A surface Cu atom (bonded to 9 Cu, and to S of the adsorbate; 0.1 Å above the adsorbate-free surface's top heavy atom) beside intact adsorbed HexSH on pristine copper (111) substrate (adsorption density 0.67 nm⁻²) was studied in PBEsol ΔSCF on r2SCAN+rVV10 geometries (remark: its lab check passed, but had no case like this), where its BE(Cu 2p3/2) relative to the Fermi edge with single-line experimental calibration equals 932.82 eV and its Cu 2p3/2 BE shift from the substrate signal equals 0.01 eV.